Computed values

Ru in P63/mmc, Mn-N pair (Mn on Ru's site and interstitial N), pair at 1.78 Å in a cell of 96 lattice sites, no bridging host atoms, 3 Ru in the first shell of N by RPBE on rescaled r²SCAN geometries (remark: not checked against measurements; the functionals find different magnetic states) → binding energy (positive if they attract) 0.356 eV
Mo in Im-3m, Ru-C pair (Ru on Mo's site and interstitial C), 2.11 Å pair in a 108-site cell, 4 host atoms common to both first shells, C–Mo coordination number 5 by RPBE on rescaled r²SCAN geometries (remark: not checked against measurements; may not be converged with the k-mesh) → binding energy (positive if they attract) -0.021 eV
Cu in Fm-3m, Mg-Mg pair (Mg on Cu's site), supercell of 108 sites, pair distance 2.71 Å, ideal sites 2.53 Å apart, 4 shared host neighbours by RPBE on rescaled r²SCAN geometries (remark: the same calculation in r2SCAN missed its lab check on indium's pairs in Cu and Ag) → binding energy (positive if they attract) -0.150 eV